First-principles data

PET-MAD-S 1.6 (machine-learned potential) predicts that Zr2Au4Mg3 (P-3m1) has a shear modulus (Hill average) of 22.46 GPa, a Young's modulus (Hill average) of 62.05 GPa, a Poisson's ratio (Hill average) of 0.382, a longitudinal speed of sound in a polycrystal of 3.425 km/s, a transverse speed of sound in a polycrystal of 1.499 km/s and an elastic Debye temperature of 188.0 K.
MEAM (force field) predicts that Co4Pd (No. 139) has a shear modulus (Hill average) of 105.0 GPa, a Young's modulus (Hill average) of 271.8 GPa, an elastic constant C11 of 370.0 GPa, an elastic constant C12 of 141.8 GPa, an elastic constant C13 of 159.4 GPa and an elastic constant C33 of 327.9 GPa.
PET-OMat-S (machine-learned potential) gives CaBeZn2S4 (No. 121) a shear modulus (Hill average) of 19.54 GPa, a Young's modulus (Hill average) of 52.85 GPa, an elastic constant C11 of 101.2 GPa, an elastic constant C12 of 53.91 GPa, an elastic constant C13 of 53.12 GPa and an elastic constant C33 of 55.44 GPa.
PET-OMat-S (machine-learned potential) gives Mg3Be2Se4Te (R3m) a shear modulus (Hill average) of 20.38 GPa, a Young's modulus (Hill average) of 53.65 GPa, an elastic constant C11 of 74.29 GPa, an elastic constant C12 of 31.94 GPa, an elastic constant C13 of 30.29 GPa and an elastic constant C33 of 109.6 GPa.
PET-OMat-S (machine-learned potential) gives Ti4FeRh (No. 123) a shear modulus (Hill average) of 66.23 GPa, a Young's modulus (Hill average) of 173.3 GPa, an elastic constant C11 of 261.5 GPa, an elastic constant C12 of 88.17 GPa, an elastic constant C13 of 109.6 GPa and an elastic constant C33 of 222.1 GPa.
PET-OMAD-S (machine-learned potential) gives PdGa (No. 221) a shear modulus (Hill average) of 31.98 GPa, a Young's modulus (Hill average) of 89.37 GPa, an elastic constant C11 of 166.3 GPa, an elastic constant C12 of 134.4 GPa, an elastic constant C44 of 50.73 GPa and a Poisson's ratio (Hill average) of 0.397.
EAM (force field) predicts that Ta2W3Ti2 (No. 166) has a shear modulus (Hill average) of 89.08 GPa, a Young's modulus (Hill average) of 233.2 GPa, an elastic constant C11 of 340.4 GPa, an elastic constant C12 of 146.5 GPa, an elastic constant C13 of 125.9 GPa and an elastic constant C33 of 353.8 GPa.
r²SCAN predicts that CdInAsTe (R3m) has a shear modulus (Hill average) of 20.17 GPa, a Young's modulus (Hill average) of 53.02 GPa, an elastic constant C11 of 78.29 GPa, an elastic constant C12 of 32.73 GPa, an elastic constant C13 of 29.43 GPa and an elastic constant C33 of 88.64 GPa.
MACE-MPA-0 (machine-learned potential) gives RbGaHf2O6 (No. 123) a shear modulus (Hill average) of 75.51 GPa, a Young's modulus (Hill average) of 191.8 GPa, an elastic constant C11 of 278.6 GPa, an elastic constant C12 of 81.09 GPa, an elastic constant C13 of 51.56 GPa and an elastic constant C33 of 324.1 GPa.
r²SCAN predicts that Cs2ThI6 (No. 225) has a shear modulus (Hill average) of 4.83 GPa, a Young's modulus (Hill average) of 12.36 GPa, an elastic constant C11 of 14.07 GPa, an elastic constant C12 of 6.91 GPa and an elastic constant C44 of 5.91 GPa.
PET-OMat-S (machine-learned potential) predicts that NbV3Co4Si4 (Pm) has a shear modulus (Hill average) of 110.2 GPa, a Young's modulus (Hill average) of 280.3 GPa, a Poisson's ratio (Hill average) of 0.272, a longitudinal speed of sound in a polycrystal of 7.298 km/s, a transverse speed of sound in a polycrystal of 4.084 km/s and an elastic Debye temperature of 584.1 K.
PBEsol predicts that Ga4PAs3 (Amm2) has a shear modulus (Hill average) of 45.52 GPa, a Young's modulus (Hill average) of 113.1 GPa, a Poisson's ratio (Hill average) of 0.243, a Vickers hardness (empirical estimate) of 6.873 GPa and a longitudinal speed of sound in a polycrystal of 5.153 km/s.